Simulation summary

PBEsol on r²SCAN geometries run on trigonal W2C in P-31m, no. 162, Pd impurity, element-rich limits at μi = μi(pure element) or where a vacancy formation energy reaches zero, other compounds neglected (remark: the same calculation in r2SCAN missed its lab check) finished: activation energy for W-vacancy-mediated diffusion at equilibrium under W-rich conditions, referenced to the most stable site = 4.63 eV, C-rich equilibrium activation enthalpy of diffusion via V_W, with its most stable site as the zero of energy = 4.52 eV
PBEsol on r²SCAN geometries run on tetragonal WSi2 in I4/mmm, no. 139, Y impurity, element-rich limits at μi = μi(pure element) or where a vacancy formation energy reaches zero, other compounds neglected (remark: the same calculation in r2SCAN missed its lab check; may not be converged with the cell's size; this route is in doubt) finished: activation energy for W-vacancy-mediated diffusion at equilibrium under W-rich conditions, referenced to the most stable site = 8.99 eV, Si-rich equilibrium activation enthalpy of diffusion via V_W, with its most stable site as the zero of energy = 7.66 eV